Simulation summary

With r2SCAN+rVV10, we obtain for the etch step H2O2(g) → H2O (near the surface, with no covalent bond to it) + O (on the site's own Si and its neighbour Si), with the surface's Si-Si parted (the first reaction of H2O2 near the Si-Si back bond of (*O)(*Si)(*SiH)SiH; O inserted in one of its back bonds) on Si(100)-(2×1), with one H on each dimer atom (1.18 nm² cell) a zero-point correction to the activation barrier from the adsorbed state of -0.05 eV, a zero-point energy correction to the transition-state energy, relative to the separated reactants of 0.00 eV, a change in zero-point energy on adsorption, before reaction of 0.05 eV and a ZPE(product) − ZPE(separated reactants) of 0.05 eV.